According to PBEsol+SOC, CaRhPtO6 (space group P312) has a magnetic moment of 0.28 μB/atom.

According to r2SCAN, RbLiCdF6 (space group P312) (remark: doubtful: a missing or small moment may come from starting with too little spin, or none) has a lowest optical phonon at the zone centre (negative if imaginary) of 64.69 cm⁻¹.

At the OFR2 level, Ba2HfSe4 (space group I4/mmm) shows a formation energy of -1.90 eV/atom.

According to GFN1-xTB (tight binding), Ge3Si2C (space group I-4m2) (remark: without LO-TO splitting) has a highest zone-center phonon of 436 cm-1.

At the PBEsol level, Mg2Sc2Cu (space group I4/mmm) (uniaxial [100] strain of -0.5%) (remark: without LO-TO splitting) shows a highest zone-center phonon of 258 cm-1.

According to LDA, CaNbO3 (space group R-3c) has a density of states within about 0.4 eV of the Fermi level of 0.330 states/eV per atom and a highest zone-centre vibration of the computed cell of 747.4 cm⁻¹.

At the HSEsol level, CaLi2InS4 (space group I-42m) (using the CaAg2InS4 cell parameters) shows a density of states within about 0.2 eV of the Fermi level of 0.706 states/eV per atom.

According to GFN1-xTB (tight binding), TiSi5C6 (space group R3) has a volume of 11.4 Å³/atom.

According to r2SCAN, Sr2AgAu4Sb3 (space group P-4m2) has a density of 9.590 g/cm³, a mean distance to the nearest neighbour of 2.882 Å, a lattice constant a of 4.670 Å, a lattice constant c of 11.41 Å and a mean distance from the Sr site to its 16 nearest neighbours of 3.622 Å.

According to HSE06, Ca2AlGaO5 (space group Cm) has a formation energy of -2.77 eV/atom.

At the SOGGA11 level, Cs2CuAuCl6 (space group I4/mmm) shows an elastic constant C11 of 10.84 GPa, an elastic constant C12 of 8.88 GPa, an elastic constant C13 of 3.08 GPa, an elastic constant C33 of 19.52 GPa and an elastic constant C44 of 0.13 GPa.

According to HISS, Sr2PbO4-type cadmium orthostannate has a computed smallest direct gap of 3.054 eV.

At the HSE06 level, Zr2NiSi2 (space group P4/mbm) shows a computed band gap of 0.00 eV.

According to PBEsol, LaNiCuGa (space group R3m) (+3% [1-100] uniaxial strain, lateral dimensions fixed) has a lowest optical phonon at the zone centre (negative if imaginary) of 81.66 cm⁻¹.

At the r2SCAN level, V3B4 (space group Immm) (-2% uniaxial strain along [100]) (remark: without LO-TO splitting) shows a highest zone-center phonon of 918 cm-1.

According to RS-DDH, Pb2AuI7 (space group P-1) has a computed band gap of 1.67 eV.